Computed values

formula, symmetry, case, method, remark, substitutional energy [eV]
Mg2AgAlTe4, I-42m, "Cd substituting for Al, 1 in 5", DFT-HSE06, doubtful: it includes the strain energy of another functional's geometry, 1.54
Zr5Si4, P63/mcm, "germanium substitutional on silicon (13-fold site), 1 of 16 replaced", r2SCAN+SOC, doubtful: it includes the strain energy of another functional's geometry, -0.09
H4MnAs3NS6, R3, "carbon substitutional on nitrogen, 1 of 4 replaced", r2SCAN+rVV10, doubtful: it includes the strain energy of another functional's geometry, 2.07
B20 nickel monosilicide, P213, "aluminum substitutional on silicon, 1 of 16 replaced", r2SCAN-L, doubtful: it includes the strain energy of another functional's geometry, -1.22
Sr2NiTaO6, I4/m, "sodium substitutional on strontium, 1 of 8 replaced", DFT-r2SCAN, -, 4.25
Ca5GaGe2, I4/mcm, "indium substitutional on germanium, 1 of 8 replaced", DFT-r2SCAN, -, 0.92
Pt6AgIn, P4/mmm, "nickel substitutional on silver, 1 of 4 replaced", mBEEF, doubtful: it includes the strain energy of another functional's geometry, -0.44
Sr2As, I4/mmm, "germanium substitutional on arsenic, 1 of 10 replaced", DFT-r2SCAN, "doubtful: the cells may be in different spin or electronic states, so their differences needn't come from the stated change", 1.20
Sn3SeTe2, P-3m1, "Sb substituting for Se, 1 in 4", DFT-HSE06, doubtful: it includes the strain energy of another functional's geometry, 1.04
Ni8AgCu4Sn3, Pmmm, "gallium substitutional on nickel (next to 2 Ag, 4 Cu, 4 Ni and 2 Sn), 1 of 16 replaced", DFT-HSE06, doubtful: it includes the strain energy of another functional's geometry, -0.13
TiNbSi, P31m, "molybdenum substitutional on titanium, 1 of 9 replaced", r2SCAN+SOC, doubtful: it includes the strain energy of another functional's geometry, 0.95
ZrPdAs, P63/mmc, "Au substituting for Pd, 1 in 12", r2SCAN+rVV10, -, 1.20